CuAgGaAlO4 [I-4]
functional: SevenNet-0 (machine-learned potential)
remark: doubtful: the cell and its end members may not have kept one structure
energy of mixing from Ag2GaAlO4 and Cu2GaAlO4 in the I-4 structure: 16.20 meV/atom